PBEsol ΔSCF on r²SCAN+rVV10 geometries gives a surface Mo atom (bonded to 2 O and 10 Mo, and to Mo of the adsorbate; 1.1 Å below the adsorbate-free surface's top heavy atom) beside reacted Mo(C6H6)2 (split into C6H6Mo (on Mo and O) and C6H6 (with no bond to the surface)) on O-covered Mo(110) (0.50 ML, threefold sites, 2×1) (coverage 0.89 per nm²) (remark: its lab check passed, but had no case like this; other products may be lower) a Mo 3d5/2 BE (vs. EF, one-point calibration to experiment) of 228.08 eV and a Mo 3d5/2 binding energy shift relative to the substrate peak of 0.18 eV.